Computed values

compound & system & method & remark & reaction enthalpy ΔH at T = 298 K [eV] \\
\hline
reaction Ni(acac)2(g) + SiCl4(g) + 5 H2(g) → NiSi(s) + 2 CH2CHCHCCH2(g) + 4 HCl(g) + 4 H2O(g) & acac: acetylacetonate & ωB97M-V with measured sublimation enthalpies and rev-vdW-DF2's formation energy of the solid & this method missed its lab check & 4.82 \\
reaction TaI$_{5}$(g) + 3 Al(CH$_{3}$)$_{3}$(g) → Al$_{3}$Ta(s) + 2 C$_{2}$H$_{6}$(g) + 5 CH$_{3}$I(g) & - & ωB97M-V with measured sublimation enthalpies and rev-vdW-DF2's formation energy of the solid & this method missed its lab check & 0.95 \\
the reaction WBr5(g) + 5/4 CH3OH(g) → W(s) + 5/4 CO(g) + 5 HBr(g) & - & CCSD(T) with measured sublimation enthalpies & - & 1.38 \\
the reaction Al(C2H5)3(g) + 12 Ti(CH3)Cl3(g) → Ti3Al(s) + 9 TiCl4(g) + 9 C2H2(g) + 33/2 H2(g) & - & ωB97M-V with measured sublimation enthalpies and rev-vdW-DF2's formation energy of the solid & this method missed its lab check & 24.02 \\
reaction TiCl4(g) + 5/2 SiH3N(CH3)2(g) → TiSi2(s) + 5/2 CH3NCH2(g) + 1/2 SiCl2(g) + 7/2 H2(g) + 3 HCl(g) & - & ωB97M-V with measured sublimation enthalpies and rev-vdW-DF2's formation energy of the solid & this method missed its lab check & 5.15 \\
formation of MoSi$_{2}$(s), 8 HCl(g) and 2 H$_{2}$O(g) from MoO$_{2}$Cl$_{2}$(g), Si$_{2}$Cl$_{6}$(g) and 6 H$_{2}$(g) & - & ωB97M(2) with measured sublimation enthalpies and rev-vdW-DF2's formation energy of the solid & the same calculation in ωB97M-V missed its lab check & 2.57 \\
the reaction 5 TiCl4(g) + 16 SiH2Cl2(g) → Ti5Si3(s) + 13 SiCl4(g) + 16 H2(g) & - & ωB97M(2) with measured sublimation enthalpies and rev-vdW-DF2's formation energy of the solid & the same calculation in ωB97M-V missed its lab check & -1.97 \\
reaction 5 Al(CH3CH(CH2)CH3)3(g) + Ti(N(CH3)2)2Cl2(g) → Al3Ti(s) + 2 AlCl(g) + 15 CH3C(CH2)CH3(g) + 2 CH3NCH2(g) + 17/2 H2(g) & - & ωB97M(2) with measured sublimation enthalpies and rev-vdW-DF2's formation energy of the solid & the same calculation in ωB97M-V missed its lab check & 14.90 \\
the reaction 5 Mo(CO)6(g) + 3/2 Si2H6(g) → Mo5Si3(s) + 30 CO(g) + 9/2 H2(g) & - & CCSD(T) with measured sublimation enthalpies and rev-vdW-DF2's formation energy of the solid & - & 8.71 \\
the reaction Sc(Me-amd)3(g) + SiH3CH3(g) → ScSi(s) + 3 C2H4(g) + 6 HCN(g) + 11/2 H2(g) + CH4(g) & Me-amd: N,N'-dimethylacetamidinate & ωB97M(2) with measured sublimation enthalpies and rev-vdW-DF2's formation energy of the solid & the same calculation in ωB97M-V missed its lab check & 11.69 \\
reaction CoCp(CO)2(g) + 5 HCOOH(g) → Co(s) + 12 CO(g) + 15/2 H2(g) & - & ωB97M-V with measured sublimation enthalpies & this method missed its lab check & 7.15 \\
reaction Ti(N(CH3)2)3Cp(g) + 1/2 Si2H6(g) → TiSi(s) + 3 CH3NCH2(g) + 5/2 C2H4(g) + 1/2 H2(g) & - & ωB97M-V with measured sublimation enthalpies and rev-vdW-DF2's formation energy of the solid & this method missed its lab check & 2.95 \\
the reaction Rh(EtCp)(cod)(g) + 30 HCOOH(g) → Rh(s) + 45 CO(g) + 51/2 H2(g) + 15 H2O(g) & cod: 1,5-cyclooctadiene & ωB97M(2) with measured sublimation enthalpies & the same calculation in ωB97M-V missed its lab check & 28.20 \\
reaction Ni(tmeda)Cl2(g) + 4/21 O3(g) → Ni(s) + 6/7 tmeda(g) + 2/7 HCN(g) + 4/7 CO(g) + 2 HCl(g) & tmeda: tetramethylethylenediamine & CCSD(T) with measured sublimation enthalpies & - & 0.94 \\
reaction Ru(acac)3(g) + 69/4 O2(g) → Ru(s) + 15 CO2(g) + 21/2 H2O(g) & acac: acetylacetonate & ωB97M(2) with measured sublimation enthalpies & the same calculation in ωB97M-V missed its lab check & -74.88 \\
the reaction Pt(MeCp)(CH3)3(g) + (CH3)3CNH2(g) → Pt(s) + CH3C(CH2)NH2(g) + 5 C2H4(g) & - & CCSD(T) with measured sublimation enthalpies & - & 2.16 \\
reaction NbH3Cp2(g) + 13/3 SiH2I2(g) → NbSi2(s) + cyclo[CH(SiH3)CHCHCHCH](g) + 5/3 CH3CCH(g) + 4/3 SiI2(g) + 1/2 H2(g) + 6 HI(g) & - & ωB97M(2) with measured sublimation enthalpies and rev-vdW-DF2's formation energy of the solid & the same calculation in ωB97M-V missed its lab check & 6.87 \\
the reaction Mo(CH2CHCH2)Cp(CO)2(g) + 23/3 O3(g) → Mo(s) + 10 CO2(g) + 5 H2O(g) & - & ωB97M(2) with measured sublimation enthalpies & the same calculation in ωB97M-V missed its lab check & -64.88 \\
reaction 1/2 [Cu(iPr-amd)]2(g) + 7/6 AlCl3(g) → Cu(s) + 7/6 AlCl(g) + CH3CH(CH3)NCHCH3(g) + 2/3 CH2CCH2(g) + HCN(g) + 7/3 HCl(g) & iPr-amd: N,N'-diisopropylacetamidinate & ωB97M-V with measured sublimation enthalpies & this method missed its lab check & 7.12 \\
reaction Ru(acac)3(g) + 2 Al(CH3)3(g) → RuAl(s) + Al(acac)(CH3)2(g) + 5/2 CHCCCH(g) + 4 CO(g) + 21/2 H2(g) & acac: acetylacetonate & ωB97M(2) with measured sublimation enthalpies and rev-vdW-DF2's formation energy of the solid & the same calculation in ωB97M-V missed its lab check & 12.53 \\
the reaction Ir(C2H4)2Cp(g) + 16/5 N2H4(g) → Ir(s) + 32/5 HCN(g) + 9/2 H2(g) + 13/5 CH4(g) & - & ωB97M(2) with measured sublimation enthalpies & the same calculation in ωB97M-V missed its lab check & 2.07 \\
the reaction 3/2 [Cu(Me-amd)]2(g) + 4 Al(CH3)3(g) → Cu3Al(s) + 3 Al(Me-amd)(CH3)2(g) + 6 CH3(g) & Me-amd: N,N'-dimethylacetamidinate & ωB97M-V with measured sublimation enthalpies and rev-vdW-DF2's formation energy of the solid & this method missed its lab check & 3.68 \\
reaction 2 Sc(MeCp)3(g) + Al(N(CH3)2)3(g) → Sc2Al(s) + 6 cyclo[C(CH2)CHCHCHCH](g) + 3/2 C2H2(g) + 3 HCN(g) + 9 H2(g) & - & CCSD(T) with measured sublimation enthalpies and rev-vdW-DF2's formation energy of the solid & - & 22.73 \\
reaction Ru(C6H6)(chd)(g) + 3 [AlH(CH3)2]2(g) → RuAl6(s) + 2 C6H6(g) + H2(g) + 6 CH3(g) + 6 CH4(g) & chd: 1,3-cyclohexadiene & CCSD(T) with measured sublimation enthalpies and rev-vdW-DF2's formation energy of the solid & - & 5.48 \\